DFT results

DFT-PBEsol gives BaMgAg2V2O8 (P-3, No. 147) an E_f of -2.17 eV/atom.